First-principles data

Calculations on YSc2N [R-3m] with r²SCAN yield a formation enthalpy of -0.98 eV per atom.